Fr2YInI6 (space group Fm-3m), Cl substituting for I, 1 in 24 by r²SCAN => lattice parameter a 12.64 Å, ⟨d_NN⟩ (dopant site, 2-fold coordination) 2.939 Å, change in average atomic volume -0.963 %
monoclinic PdAgF₄ (space group P2₁/c) by r²SCAN => lattice parameter a 5.858 Å, b-axis lattice constant 5.219 Å, unit-cell parameter c 5.844 Å, calculated density 5.598 g/cm3, mean nearest-neighbour (NN) spacing 2.042 Å, lattice parameter β (conventional cell) 105.4 deg
tetragonal TiPd₂ (space group I4/mmm), Fe at the Pd position, 1 out of 18 by r²SCAN => lattice parameter a 3.240 Å, unit-cell parameter c 8.669 Å, ⟨d_NN⟩ (dopant site, 14-fold coordination) 2.870 Å, change in average atomic volume -0.358 %
monoclinic KReO₄ (space group C2/c), Sr at the K position, 1 out of 4 by r²SCAN => lattice parameter a 7.933 Å, b-axis lattice constant 12.32 Å, unit-cell parameter c 5.604 Å, ⟨d_NN⟩ (dopant site, 8-fold coordination) 2.644 Å, change in average atomic volume -4.662 %
orthorhombic ordered In₀.₈₇₅Al₀.₁₂₅P₀.₂₅As₀.₇₅ (space group Pmm2), N at the P position (next to 4 In), 1 out of 4 by r²SCAN => lattice parameter a 4.200 Å, b-axis lattice constant 8.475 Å, unit-cell parameter c 11.77 Å, ⟨d_NN⟩ (dopant site, 4-fold coordination) 2.243 Å, change in average atomic volume -3.027 %
W2SSe3 (space group Imm2) by r2SCAN+rVV10 => lattice parameter a 3.266 Å, b-axis lattice constant 26.10 Å, unit-cell parameter c 5.651 Å
ThSi2-type YSi₂ (space group I4₁/amd) by r²SCAN => lattice parameter a 3.995 Å, unit-cell parameter c 14.41 Å [observed: a = 4.04, c = 13.42 Å (alpha-ThSi2 type)]
Sc3Co2In4 (space group P-6), Rh substituting for Co (6-fold site), 1 in 6 by r²SCAN => lattice parameter a 7.723 Å, unit-cell parameter c 3.366 Å, ⟨d_NN⟩ (dopant site, 6-fold coordination) 2.696 Å, change in average atomic volume 1.015 %
rhombohedral LiFeO₃ (space group R3̄), Mn at the Fe position, 1 out of 8 by r²SCAN => lattice parameter a 4.824 Å, unit-cell parameter c 13.79 Å, ⟨d_NN⟩ (dopant site, 6-fold coordination) 1.853 Å, change in average atomic volume 0.218 %
double perovskite NaMgLaTeO₆, Cs at the Na position, 1 out of 4 by GGA-PBEsol => lattice parameter a 5.603 Å, b-axis lattice constant 5.574 Å, unit-cell parameter c 7.958 Å, ⟨d_NN⟩ (dopant site, 7-fold coordination) 2.904 Å, change in average atomic volume 2.716 %
tetragonal La₂Cu₃GaGe₄ (space group P4̄m2) by r²SCAN => lattice parameter a 4.273 Å, unit-cell parameter c 10.19 Å
orthorhombic BaHfS₃ (space group Cmcm) by r²SCAN => lattice parameter a 5.010 Å, b-axis lattice constant 14.18 Å, unit-cell parameter c 7.424 Å
TiAl (space group P3m1), Ta substituting for Ti (site 1 of 5), 1 in 20 by r²SCAN => lattice parameter a 2.911 Å, unit-cell parameter c 22.63 Å, ⟨d_NN⟩ (dopant site, 12-fold coordination) 2.879 Å, change in average atomic volume 0.006 %
tetragonal La₂Ga₂Sn (space group P4/mbm), Al at the Sn position, 1 out of 6 by r²SCAN => lattice parameter a 7.465 Å, unit-cell parameter c 4.705 Å, ⟨d_NN⟩ (dopant site, 4-fold coordination) 2.880 Å, change in average atomic volume -0.734 %
tetragonal RuAl₂ (space group I4/mmm), As at the Ru position, 1 out of 9 by r²SCAN => lattice parameter a 3.134 Å, unit-cell parameter c 8.606 Å, ⟨d_NN⟩ (dopant site, 14-fold coordination) 2.902 Å, change in average atomic volume 2.687 %
L12 TiRh₃, Mg at the Rh position, 1 out of 24 by r²SCAN => lattice parameter a 3.830 Å, ⟨d_NN⟩ (dopant site, 12-fold coordination) 2.753 Å, change in average atomic volume 0.769 %
tetragonal Mg₂Ir₅GaB₂ (space group P4/mbm), Zn at the Ga position, 1 out of 4 by r²SCAN => lattice parameter a 9.406 Å, unit-cell parameter c 2.919 Å, ⟨d_NN⟩ (dopant site, 8-fold coordination) 2.584 Å, change in average atomic volume -0.100 %
orthorhombic CdPtRh₂O₆ (space group Cmmm) by r²SCAN => lattice parameter a 7.156 Å, b-axis lattice constant 10.28 Å, unit-cell parameter c 3.105 Å
hexagonal YPd₃Al₂ (space group P6₃/mmc) by r²SCAN => lattice parameter a 4.332 Å, unit-cell parameter c 12.67 Å
orthorhombic YZrZn (space group Cmcm) by r²SCAN => lattice parameter a 3.405 Å, b-axis lattice constant 15.99 Å, unit-cell parameter c 5.007 Å
tetragonal TiCu₂Sb (space group P4/mmm) by r²SCAN => lattice parameter a 3.907 Å, unit-cell parameter c 4.011 Å
tetragonal MgAl₂GeN₄ (space group I4̄2m) by r²SCAN => lattice parameter a 4.501 Å, unit-cell parameter c 8.716 Å, calculated density 3.891 g/cm3, mean nearest-neighbour (NN) spacing 1.900 Å, shortest interatomic contact 1.868 Å
trigonal ordered TaMoS₂.₅Se₁.₅ (space group P3m1), Sc at the Ta position (next to 3 S and 3 Se), 1 out of 6 by r2SCAN+D3(BJ) => lattice parameter a 3.315 Å, unit-cell parameter c 25.00 Å, ⟨d_NN⟩ (dopant site, 6-fold coordination) 2.584 Å, change in average atomic volume 1.070 %
Cs2VBr6 (space group Fm-3m), Pb substituting for V, 1 in 4 by r²SCAN => lattice parameter a 10.83 Å, ⟨d_NN⟩ (dopant site, 6-fold coordination) 2.723 Å, change in average atomic volume 2.483 %